When a free-standing (100) film of 6 cation layers cut from polar orthorhombic (Pca21) HfO2 (polar axis c, with 1 × (O replaced by 2 Cl) on each face per 25 Å² cell) is calculated with r2SCAN+rVV10 (remark: the same calculation in HSE06 missed its lab check; the k-mesh can miss a band edge), the ionisation energy (from the bulk band edge, mean of both faces) is 8.63 eV.
We ran HSE06 on r2SCAN+rVV10 geometries on an unsupported (111) nanosheet comprising 3 cationic layers of orthorhombic Pca21-ZrO$_2$ (c as the polar axis, 4 O removed from each side per 46 Å² cell, 2 F added for every O removed) (remark: not checked against measurements; it may have no barrier to the lower form; only metastable; the k-mesh can miss a band edge) and found that its ionisation energy (polarization's positive face) is 10.32 eV, its ionisation energy (polarization's negative face) is 10.90 eV, its electron affinity (polarization's positive face) is 4.46 eV, its electron affinity (polarization's negative face) is 5.04 eV and its calculated band gap (counting any surface states) is 5.86 eV.
When an unsupported (001) nanosheet comprising 6 cationic layers of orthorhombic Pca21-Hf$_{0.5}$Zr$_{0.5}$O$_2$ (polar axis along c, alternating Hf/Zr layers, 2 OH⁻ added to the positive face and 2 H⁺ to the negative face per 1×2 cell (53 Å²)) is calculated with one-shot HSE06 on r2SCAN+rVV10 orbitals and geometries (remark: this method missed its lab check; sensitive to the arrangement of H; the k-mesh can miss a band edge), the ionisation energy (from the bulk band edge, polarization's positive face) is 7.54 eV and the ionisation energy (from the bulk band edge, polarization's negative face) is 6.57 eV.